DFT results

At the r2SCAN+rVV10 level, an MFM capacitor at V = 0 (film: Pca21 Hf0.5Zr0.5O2 (001), both electrodes: TiN (111) with Ti termination) (8 cation planes thick, ordered alloy, at -1% biaxial strain, rock-salt TiN strained to fit the film, abrupt single-domain model, polarization counted from cubic fluorite, at the interface that the polarization points toward) (remark: not checked against measurements) shows an areal density of contacts from the film's Hf to the electrode's Ti of 14.2 per nm², a shortest length of contacts from the film's Hf to the electrode's Ti of 2.84 Å and a mean length of contacts from the film's Hf to the electrode's Ti of 3.34 Å.